VNi2Te3 (P21/m), neutral missing Ni atom (Va_Ni) (8-fold site), 24-atom cell
functional: rVV10
average nearest-neighbor outward relaxation at the defect site: -0.030 angstrom
maximum change in position of a host atom: 0.126 angstrom

Ti4MoN4 (100) surface (I4/m), 13.2 Å film
functional: r²SCAN
average nearest-neighbor distance: 2.025 angstrom
height difference between the highest and lowest nuclei in the film: 12.65 angstrom
minimum interatomic distance: 1.923 angstrom